Simulation summary

We ran PBEsol+D3 on Zn substituting for In in KInO2 (R-3m) (1 in 7) and found that its cell spin magnetic moment is 1 Bohr magnetons and its maximum local spin moment is 0.128 Bohr magnetons.